Calculated properties

Li2BaSnO4 (I-42m)
functional: MACE-MPA-0 (machine-learned potential)
modulus of rigidity (Hill average): 29.48 GPa
isotropic Young's modulus in the Voigt–Reuss–Hill (VRH) scheme: 77.10 GPa
elastic tensor component C11: 121.8 GPa
elastic tensor component C12: 50.29 GPa
elastic tensor component C13: 44.53 GPa
elastic tensor component C33: 88.31 GPa

Sr6Te5Se (C2/m)
functional: DFT-HSE06
calculated bandgap energy: 2.52 eV